Computed values

## a 6-layer stack of WS2 in AbA BcB CaC BcB CaC BcB stacking, sites lettered from the bottom, anions in capitals
r2SCAN+rVV10 results
remark: not checked against measurements
layer-projected weight of the conduction band minimum (CBM) on layer 5 from the bottom: 12 %
layer-projected weight of the conduction band minimum (CBM) on layer 6 from the bottom: 5 %